Q: What does r2SCAN meta-GGA give for K2CrTe2 (C2/m)?
A: The total magnetic moment per atom is 0.80 μB per atom.

Task: estimate the r2SCANh result for BiLi5O5 (C2/m, No. 12).
Answer: total magnetic moment per atom 0.00 μB per atom